Computed values

compound  space group  system  method  r2SCAN superconducting transition temperature from isotropic Eliashberg theory including any spin-orbit correction [K]
rhombohedral LiB (lithium monoboride)  R-3m, no. 166  spin-orbit: if heavy  isotropic Eliashberg theory in r2SCAN  7.5
hexagonal Li2 Nb3 O6  P63/mcm, no. 193  spin-orbit: if heavy  isotropic Eliashberg theory in r2SCAN  8.5